HSE06 + spin-orbit coupling run on CaGe3S4 [Cmcm], holes in the valence band finished: Seebeck coefficient at 900 K (doping 1e+18 per cm³) = 462 μV/K, Seebeck coefficient at 900 K (doping 1e+19 per cm³) = 270 μV/K, Seebeck coefficient at 900 K (doping 1e+20 per cm³) = 118 μV/K
r2SCAN + spin-orbit coupling run on SrLi4N2 [I4_1/amd], free carriers (electrons) finished: Seebeck coefficient at 900 K (doping 1e+18 per cm³) = -494 μV/K, Seebeck coefficient at 900 K (doping 1e+19 per cm³) = -300 μV/K, Seebeck coefficient at 900 K (doping 1e+20 per cm³) = -138 μV/K
r2SCAN + spin-orbit coupling run on CdC2H3PO3·H2O [Pmn21], holes finished: Seebeck coefficient at 900 K (doping 1e+18 per cm³) = 778 μV/K, Seebeck coefficient at 900 K (doping 1e+19 per cm³) = 579 μV/K, Seebeck coefficient at 900 K (doping 1e+20 per cm³) = 382 μV/K, Seebeck coefficient at 900 K (doping 1e+21 per cm³) = 193 μV/K
HSE06 + spin-orbit coupling run on defect chalcopyrite ZnGa2Se4 [I-4], holes finished: Seebeck coefficient at 900 K (doping 1e+18 per cm³) = 699 μV/K, Seebeck coefficient at 900 K (doping 1e+19 per cm³) = 501 μV/K, Seebeck coefficient at 900 K (doping 1e+20 per cm³) = 307 μV/K, Seebeck coefficient at 900 K (doping 1e+21 per cm³) = 141 μV/K
r2SCAN + spin-orbit coupling run on Bi2LuO4Cl [P4/mmm], free carriers (electrons) finished: Seebeck coefficient at 900 K (doping 1e+18 per cm³) = -493 μV/K, Seebeck coefficient at 900 K (doping 1e+19 per cm³) = -298 μV/K, Seebeck coefficient at 900 K (doping 1e+20 per cm³) = -126 μV/K
r2SCAN + spin-orbit coupling run on SrLaAuTe2Se [Cmcm], electrons (remark: The undoped crystal's own electrons and holes change the coefficient by 10 μV/K or more up to 10¹⁸ per cm³ at 900 K, and the second set's often at heavier doping and lower temperature too. Those values hang on the gap, and on giving electrons and holes the same relaxation time. r2SCAN usually makes a gap too narrow. HSE06 gives these bands a gap of 1.34 eV) finished: Seebeck coefficient at 900 K (doping 1e+18 per cm³) = -609 μV/K, Seebeck coefficient at 900 K (doping 1e+19 per cm³) = -426 μV/K, Seebeck coefficient at 900 K (doping 1e+20 per cm³) = -237 μV/K, Seebeck coefficient at 900 K (doping 1e+21 per cm³) = -91 μV/K
HSE06 + spin-orbit coupling run on antifluorite dimagnesium stannide, free carriers (electrons) finished: Seebeck coefficient at 900 K (doping 1e+18 per cm³) = -52 μV/K, Seebeck coefficient at 900 K (doping 1e+19 per cm³) = -70 μV/K, Seebeck coefficient at 900 K (doping 1e+20 per cm³) = -166 μV/K, Seebeck coefficient at 900 K (doping 1e+21 per cm³) = -106 μV/K
HSE06 + spin-orbit coupling run on SrBaGe [Pnma], holes in the valence band finished: Seebeck coefficient at 900 K (doping 1e+18 per cm³) = -48 μV/K, Seebeck coefficient at 900 K (doping 1e+19 per cm³) = 200 μV/K, Seebeck coefficient at 900 K (doping 1e+20 per cm³) = 193 μV/K, Seebeck coefficient at 900 K (doping 1e+21 per cm³) = 90 μV/K
HSE06 + spin-orbit coupling run on Cu2SrBaS2F2 [P4mm], holes in the valence band finished: Seebeck coefficient at 900 K (doping 1e+18 per cm³) = 735 μV/K, Seebeck coefficient at 900 K (doping 1e+19 per cm³) = 536 μV/K, Seebeck coefficient at 900 K (doping 1e+20 per cm³) = 338 μV/K, Seebeck coefficient at 900 K (doping 1e+21 per cm³) = 142 μV/K
HSE06 + spin-orbit coupling run on CaV2O6 [C2/m], holes (remark: The holes are so heavy that they may hop rather than move in bands, which the calculation assumes) finished: Seebeck coefficient at 900 K (doping 1e+18 per cm³) = 893 μV/K, Seebeck coefficient at 900 K (doping 1e+19 per cm³) = 695 μV/K, Seebeck coefficient at 900 K (doping 1e+20 per cm³) = 497 μV/K, Seebeck coefficient at 900 K (doping 1e+21 per cm³) = 298 μV/K
r2SCAN + spin-orbit coupling run on CuAlSeS [I212121], electrons finished: Seebeck coefficient at 900 K (doping 1e+18 per cm³) = -490 μV/K, Seebeck coefficient at 900 K (doping 1e+19 per cm³) = -300 μV/K, Seebeck coefficient at 900 K (doping 1e+20 per cm³) = -155 μV/K
r2SCAN + spin-orbit coupling run on ScSr2SbO6 [P2_1/c], free carriers (electrons) finished: Seebeck coefficient at 900 K (doping 1e+18 per cm³) = -672 μV/K, Seebeck coefficient at 900 K (doping 1e+19 per cm³) = -474 μV/K, Seebeck coefficient at 900 K (doping 1e+20 per cm³) = -281 μV/K, Seebeck coefficient at 900 K (doping 1e+21 per cm³) = -116 μV/K
hybrid DFT (HSE06) run on MgAgAs-type SnAuTm, free carriers (electrons) finished: Seebeck coefficient at 900 K (doping 1e+18 per cm³) = 0 μV/K, Seebeck coefficient at 900 K (doping 1e+19 per cm³) = -25 μV/K, Seebeck coefficient at 900 K (doping 1e+20 per cm³) = -167 μV/K, Seebeck coefficient at 900 K (doping 1e+21 per cm³) = -88 μV/K
r2SCAN + spin-orbit coupling run on Sn2Ni2NbSc [R3m], free carriers (electrons) (remark: The undoped crystal's own electrons and holes change the coefficient by 10 μV/K or more up to 10¹⁹ per cm³ at 600 K and up to 10²⁰ at 900 K, and the second set's often at heavier doping and lower temperature too. Those values hang on the gap, and on giving electrons and holes the same relaxation time. HSE06 gives these bands a gap of 0.60 eV) finished: Seebeck coefficient at 900 K (doping 1e+18 per cm³) = -148 μV/K, Seebeck coefficient at 900 K (doping 1e+19 per cm³) = -210 μV/K, Seebeck coefficient at 900 K (doping 1e+20 per cm³) = -322 μV/K, Seebeck coefficient at 900 K (doping 1e+21 per cm³) = -157 μV/K
HSE06 + spin-orbit coupling run on BeZn3Te4 [P-43m], free carriers (electrons) finished: Seebeck coefficient at 900 K (doping 1e+18 per cm³) = -687 μV/K, Seebeck coefficient at 900 K (doping 1e+19 per cm³) = -490 μV/K, Seebeck coefficient at 900 K (doping 1e+20 per cm³) = -300 μV/K, Seebeck coefficient at 900 K (doping 1e+21 per cm³) = -142 μV/K
r2SCAN + spin-orbit coupling run on UK2GeO6 [P4_2/m], free carriers (electrons) (remark: The electrons are so heavy that they may hop rather than move in bands, which the calculation assumes) finished: Seebeck coefficient at 900 K (doping 1e+18 per cm³) = -843 μV/K, Seebeck coefficient at 900 K (doping 1e+19 per cm³) = -644 μV/K, Seebeck coefficient at 900 K (doping 1e+20 per cm³) = -446 μV/K, Seebeck coefficient at 900 K (doping 1e+21 per cm³) = -247 μV/K